Compound	Space group	System	Functional	Remark	ΔE$_{sub}$ [eV]
vanadium(IV) oxide(R)	-	S-for-O substitution (S$_\text{O}$), 1 in 16	HSE06	doubtful: it includes the strain energy of another functional's geometry	2.00
hexagonal Sc$_5$Si$_3$	P6$_3$/mcm	Ge-for-Sc substitution (Ge$_\text{Sc}$) (8-fold site), 1 in 20	HSE06	-	2.04
trigonal dimagnesium silicate	P$\bar{3}$m1	Ga-for-Mg substitution (Ga$_\text{Mg}$) (site 1 of 2), 1 in 12	HSE06	doubtful: it includes the strain energy of another functional's geometry	4.63
orthorhombic Hg$_3$CdSTe$_3$	Amm2	Sb-for-S substitution (Sb$_\text{S}$), 1 in 4	PBEsol	-	0.97
orthorhombic SnCdCu$_2$S$_2$Se$_2$	Fmm2	Bi-for-Sn substitution (Bi$_\text{Sn}$), 1 in 4	rMS-RPBEl	doubtful: it includes the strain energy of another functional's geometry	1.05
hexagonal Zn$_9$Cu$_2$Ca	P6/mmm	In-for-Zn substitution (In$_\text{Zn}$) (8-fold site), 1 in 27	r2SCAN-L	doubtful: it includes the strain energy of another functional's geometry	-0.09
cubic elemental manganese	I$\bar{4}$3m	substitutional Ga (Ga$_\text{Mn}$) (site 4 of 4), 1 in 29	r2SCAN+rVV10	doubtful: it includes the strain energy of another functional's geometry	1.49
monoclinic In$_3$BiSe$_6$	P2$_1$/m	Sn-for-In substitution (Sn$_\text{In}$) (site 2 of 3), 1 in 12	BEEF-vdW	doubtful: it includes the strain energy of another functional's geometry	0.57
monoclinic Ti$_3$B$_4$	C2/m	Na-for-Ti substitution (Na$_\text{Ti}$) (7-fold site), 1 in 15	PET-OMAD-S (machine-learned potential)	-	4.72
monoclinic AlSBr	C2/m	Ge-for-Al substitution (Ge$_\text{Al}$), 1 in 12	LDA	doubtful: it includes the strain energy of another functional's geometry	3.03
β1-Cu3Al	Fm-3m	Rh substituting for Cu (next to 8 Cu), 1 in 24	SevenNet-0 (machine-learned potential)	-	-0.60
tetragonal Ga$_2$ZnSiAs$_4$	I$\bar{4}$2m	Ge-for-Ga substitution (Ge$_\text{Ga}$), 1 in 10	r²SCAN	-	1.77
hexagonal Pd$_5$Ba	P6/mmm	Au-for-Pd substitution (Au$_\text{Pd}$) (8-fold site), 1 in 30	GAM	doubtful: it includes the strain energy of another functional's geometry	-0.38
trigonal V$_2$MgO$_4$	P3m1	Mn-for-vanadium substitution (Mn$_\text{V}$) (site 6 of 6), 1 in 12	r²SCAN	-	0.73
triclinic Pd$_4$TiHf$_2$As$_4$	P1	Lu-for-Hf substitution (Lu$_\text{Hf}$) (15-fold site), 1 in 6	SevenNet-0 (machine-learned potential)	-	-0.56
SiC	P3m1	Se substituting for C (site 5 of 5), 1 in 20	AM05	doubtful: it includes the strain energy of another functional's geometry	3.29